First-principles data

| compound | space group | case | theory | result |
|---|---|---|---|---|
| Li2PbZnS4 | #82 | - | r2SCAN+rVV10 | density 3.98 g/cm^3; signed distance to the hull of all other phases (positive above) 82 meV/atom; cohesive energy 3.43 eV atom⁻¹ |
| VZn | #67 | no spin | r²SCAN | density 7.14 g/cm^3; cohesive energy 3.10 eV atom⁻¹; total density of states (TDOS) at EF 0.50 per eV per atom |
| Ca3NiMnO6 | #167 | - | r2SCAN+U | density 4.34 g/cm^3; signed distance to the hull of all other phases (positive above) 2 meV/atom |
| TcSi2CN3 | #62 | - | r²SCAN | density 4.72 g/cm^3; cohesive energy 6.04 eV atom⁻¹ |
| ordered Sn0.5Ge0.5OF2 | #12 | - | r2SCAN+rVV10 | density 5.36 g/cm^3; signed distance to the hull of all other phases (positive above) 55 meV/atom; cohesive energy 4.39 eV atom⁻¹ |
| ordered Mg0.25Zn0.75Te | #121 | - | r2SCAN+rVV10 | density 5.16 g/cm^3; signed distance to the hull of all other phases (positive above) 14 meV/atom; cohesive energy 2.75 eV atom⁻¹ |
| KTi6C4O4 | #11 | - | r²SCAN | density 4.04 g/cm^3; signed distance to the hull of all other phases (positive above) 16 meV/atom; total density of states (TDOS) at EF 0.13 per eV per atom |
| Gd3NbO7 | Cmcm | - | r2SCAN+rVV10 | density 7.55 g/cm^3; signed distance to the hull of all other phases (positive above) -10 meV/atom; cohesive energy 7.21 eV atom⁻¹ |
| ordered Hf0.4Zr0.6Ge | #63 | - | r²SCAN | density 8.92 g/cm^3; signed distance to the hull of all other phases (positive above) 27 meV/atom; cohesive energy 5.70 eV atom⁻¹; total density of states (TDOS) at EF 0.31 per eV per atom |
| Pd2AgHg | #38 | - | r²SCAN | density 12.91 g/cm^3; signed distance to the hull of all other phases (positive above) 37 meV/atom; cohesive energy 3.03 eV atom⁻¹; total density of states (TDOS) at EF 0.32 per eV per atom |
| La3InO6 | #36 | - | r2SCAN+rVV10 | density 6.40 g/cm^3; signed distance to the hull of all other phases (positive above) 42 meV/atom; cohesive energy 6.50 eV atom⁻¹ |
| BeHPO4·H2O | #1 | - | r2SCAN+rVV10 | density 2.25 g/cm^3; signed distance to the hull of all other phases (positive above) 7 meV/atom; cohesive energy 4.83 eV atom⁻¹ |